Computed values

4-atom tantalum nucleus on the surface of monolayer WS2, minimum-energy configuration found, non-reacted with the surface; rev-vdW-DF2 (remark: the same calculation in r2SCAN+rVV10 missed its lab check; the intact adatom is only metastable; rests on an intact structure that is metastable against reacting with the surface); E_b/n relative to isolated adatoms (positive = attractive) 2.97 eV; adatom detachment energy (one atom, final state an isolated adatom) 4.26 eV
hydroxylated α-cristobalite SiO2(101) (single silanols, 4.9 OH/nm²), band of the Si-O stretch of OH bonded to Hf and Si (one mode per cell) at the reacting site before the step O-HfBr3* + NH3 → O-HfBr2(NH2)* + HBr (earlier: HfBr4 binds at O-H and loses Br as HBr), cell area 1.6 nm²; DFT-PBEsol; average length of the stretching bonds 1.687 angstrom
aqueous species Cu(C5HF6O2)(H2O)4⁺, octahedral, doublet, ligand bound by 2 carbonyl O; ligand, in any protonation state: hexafluoroacetylacetonate; ωB97M-V/SMD//B3LYP-D4 with no outer waters; Wiberg index for Cu bonding to the carbonyl O of the ligand 0.21; lowest Cu–OH2 Wiberg bond index 0.07; highest Wiberg bond index (WBI) between Cu and a coordinated water molecule 0.16
reaction Ir(MeCp)(chd)* → Ir(cyclo[CH2CHCHCHCHCH])(MeCp)* + H* on Ir(211) precovered with 1.6 (MeCp) per nm², 1.82 nm² cell, chd: 1,3-cyclohexadiene; r²SCAN+rVV10//rev-vdW-DF2 (remark: the same calculation in rev-vdW-DF2 missed its lab check on clean surfaces' barriers; the clean surface's value is doubtful; it binds differently on the clean surface); transition-state energy relative to that on the clean surface, both referenced to the gas phase 1.56 eV
first-order saddle point on the gas-phase protolysis pathway from Mo(CH3O)F5 + CH3OH to Mo(CH3O)2F4 + HF, via the spin-singlet route; ωB97X-D3(BJ); magnitude of the imaginary wavenumber 280 cm-1; Hirshfeld partial charge summed over the first reactant's atoms -0.02 e
wurtzite GaN (P63mc), Ca on Ga's site next to Mg on Ga's site, charge 0, spin 1, about C1 symmetry, nucleus: Ga with 4 N at 1.93 to 1.95 Å, 5.38 Å from the atom with the most spin; r²SCAN on HSE06 geometries (remark: the isotropic part lacks core polarization; in a test radical the isotropic part was over 25% off the all-electron value); A_iso(⁶⁹Ga) -43.3 MHz; axial hyperfine coupling constant b of ⁶⁹Ga (with A∥ = a + 2b) 1.23 MHz
TiSi2 (Cmcm, no. 63), germanium replacing silicon, most stable of the symmetry-inequivalent sites, chemical-potential limits from the pure elements or the onset of spontaneous vacancies, other compounds neglected; RPBE on r²SCAN geometries (remark: not checked against measurements); solution energy of Ge under Ti-rich conditions, relative to bulk Ge -0.34 eV; solution energy of Ge under Si-rich conditions, relative to bulk Ge 0.35 eV
MgZnSe2 (P-4m2, no. 115), phosphorus replacing selenium, ordered alloy; r²SCAN+rVV10 with HSE06 band edges (remark: a charge may not be stable; the host's gap may be too narrow; this method missed its lab check); (+2/0) thermodynamic transition level above the valence band edge 0.17 eV; (+2/0) thermodynamic transition level below the conduction band edge 2.77 eV
Co (Fm-3m, no. 225), isolated 4 nm thick (111) slab, conduction along [10-1] at 300 K, 20 atomic planes thick; RPBE on rescaled PBEsol geometries (remark: not checked against measurements; a lower magnetic state may have been missed); Sharvin conductance per unit width 65.7 G₀/nm; ballistic conductance per unit cross-sectional area 1.24 ×10¹⁵ S/m²; ballistic G/A as a fraction of the bulk value 0.778; conductivity ratio σ/σ_bulk assuming equal, constant relaxation times 0.792; G↑/(G↑ + G↓) in the ballistic limit (↑ = majority spin) 41 %
CaF2 (Fm-3m, no. 225), yttrium–vacancy defect pair (Y_Ca–V_Ca), charge -1, atom: F with 3 Ca at 2.25 Å, 2.6 Å from the defect; PBEsol ΔSCF on r²SCAN geometries (remark: such values missed their lab check, which had only other elements); change in fluorine 1s binding energy from its perfect-crystal value -1.15 eV
first Si-O hydrolysis transition state (SiO2 cluster model Si(OSiH3)(OH)2-OSiH3, aqueous), 1 further explicit water, in pure water, associative path; at this point: Si-O forms and 2 H transfers; B3LYP-D4/C-PCM; internuclear distance of the scissile Si–O bond to the leaving group 1.764 angstrom; magnitude of the imaginary wavenumber 587 cm-1; forming Si–O bond distance 1.766 angstrom; entering group–reaction centre–leaving group angle 87 deg
La in place of Hf at the 180° domain wall on (010) in polar orthorhombic (Pca21) HfO2, with the tetragonal pattern kept and the polar layers in register, at -2% biaxial strain across the polar axis, charge -1, defect at (0, 0, 0) of the non-polar parent's cell, one defect per 52 Å² of wall, wall moving with oxygen staying in its cation tetrahedron; LDA on r²SCAN+rVV10 geometries (remark: not checked against measurements; may be far too low, as this method favours a form midway through the step); domain-wall motion barrier without the defect, for the same wall area 0.064 eV
bare Ru(0001), gain peak (mostly the C-C stretch of CH bonded to two C and Ru; the 3rd highest in wavenumber of 3 such) in the infrared difference spectrum (after less before, reacting groups only, field normal to the surface, 20 cm-1 line width) of the step RuCp2 → C10H9Ru* + H* (RuCp2 dissociates at a C-H bond of a ring), 1.0 nm² cell; r²SCAN+rVV10 (remark: such values missed their lab check in r2SCAN+rVV10; the product may have lower forms); harmonic vibrational wavenumber ν̃ 1072 cm-1
Mo(C6H6) adsorbed on Si-terminated Mo3Si(110) precovered with 17.7 Si per nm², 1.35 nm² cell; rev-vdW-DF2 (remark: this method missed its lab check on clean surfaces; the search may have missed a lower arrangement of the layer); E_f [reference phases: Mo(s), CH4(g), H2(g)] 5.19 eV; change in adsorbate binding energy from the clean surface (positive = weakened, negative = strengthened) -0.01 eV
Sn-doped tetragonal Hf0.5Zr0.5O2 (P42/nmc) with 6.25% of the cation sites substituted, coherent with the (111) plane of the polar phase at +2% biaxial strain, in its own most stable orientation, one SQS supercell (Hf15Zr15Sn2O64); r²SCAN+rVV10 (remark: not checked against measurements; the tetragonal cell is distorted, and is tetragonal only on average); average ion-clamped dielectric constant ε_∞ 4.83
monoclinic ZrO2 (P2_1/c, no. 14), aluminum–hydrogen defect pair (Al_Zr–H_i), charge -1, spin 1/2, about C1 symmetry, nucleus: Zr with 7 O at 2.08 to 2.25 Å, 3.31 Å from the atom with the most spin; r²SCAN on HSE06 geometries (remark: not checked against measurements; this charge is never the stable one); quadrupole interaction constant eQV_zz/h for zirconium-91 -17.1 MHz
Al0.67Sc0.33N in the zinc blende structure with zinc occupying 8.33% of the cation sites and oxygen 8.33% of the anion sites, relaxed lattice parameters and positions (zero stress), one Al28Sc16Zn4N44O4 SQS, no configurational averaging; DFT (LDA) (remark: not checked against measurements); unit-cell dimension a 4.506 angstrom
HfSiO4 (I41/amd), F on O's site next to F on O's site, charge +1, spin 1/2, about C2 symmetry, nucleus: O with 1 Si at 1.63 Å and 2 Hf at 2.19 to 2.24 Å, 1.63 Å from the atom with the most spin, mean of 2 alike; r²SCAN on HSE06 geometries (remark: this charge is never the stable one; the sign means little, as η is near 1); ¹⁷O quadrupolar coupling constant C_Q -3.17 MHz
a-InZnO (In:Zn = 1:2), O atom (bonded to 1 In and 3 Zn at 1.90 to 2.26 Å), quenched sample no. 6, free of defects; LAK on r²SCAN geometries (remark: such values missed their lab check; a learned potential made the glass); ¹⁷O quadrupole coupling constant (C_Q) -2.01 MHz
bare β-Si3N4(0001), C atom (bonded to O and 2 Co, and to N of the surface) of intact adsorbed dicobalt hexacarbonyl tert-butylacetylene, coverage 0.67 per nm²; r²SCAN on r²SCAN+rVV10 geometries (remark: the surface is metastable, as it has a lower form; partly dissociated, with a bond stretched by over 18%; at best metastable, as a reacted form is lower; a bond of the surface opens); C Bader charge (ground state) 0.94 e
gas-phase reaction RhH(CO)4 + HBr → RhBr(CO)4 + H2; CCSD(T)//ωB97X-D3(BJ) (remark: the same calculation in ωB97M-V missed its lab check on transition metals' reaction enthalpies); enthalpy of reaction at 298 K -16.8 kJ mol⁻¹
amorphous In-Ga-Zn-O (In:Ga:Zn = 1:2:1), O atom (bonded to 1 In and 2 Ga; 2.91 Å from the defect) at an O vacancy (charge 0; the missing O was bonded to 1 In and 3 Ga; nearest metals Ga at 1.4 Å, In at 2.0 Å, Ga at 2.3 Å, Ga at 2.6 Å and Ga at 3.5 Å); HSE06 on r²SCAN geometries (remark: such values missed their lab check; a learned potential made the glass); ¹⁷O quadrupole coupling constant (C_Q) 4.56 MHz
a-GaZnO (Ga:Zn = 2:1), O atom (neighbours Ga at 1.86 Å (which has 5 O), Ga at 1.90 Å (5 O), Zn at 2.00 Å (5 O)), quenched, defect-free, sample ID 1, 1 eV broadening applied, energy calibrant: measured ZnO peak; LAK with a full core hole on r²SCAN geometries (remark: not checked against measurements; a learned potential made the glass); absolute height of the 1st of 2 peaks in the oxygen K-edge absorption spectrum 1.22 Mb; σ_peak (O K-edge, 2nd of 2 peaks) 0.82 Mb
splitting of surface-bound AlI3 into surface-bound AlI2 and I on the Al/Ir-terminated (110) face of IrAl already carrying 2.9 CH2CHCH2 adsorbates per square nanometer, surface cell area 1.02 nm²; harmonic transition-state theory on rev-vdW-DF2 (remark: this method missed its lab check on clean surfaces' barriers; the saddle has no imaginary mode on a rigid slab; may be too fast, as any rise to the separated fragments isn't counted); log₁₀ of the forward rate constant k_f (s⁻¹) at 200 °C 10.0; log₁₀ of the forward rate constant k_f (s⁻¹) at 300 °C 10.5; log₁₀ of the forward rate constant k_f (s⁻¹) at 400 °C 10.8; log10 γ (reaction probability per gas-phase collision with the surface, no blocking by the layer, 300 °C) 0.0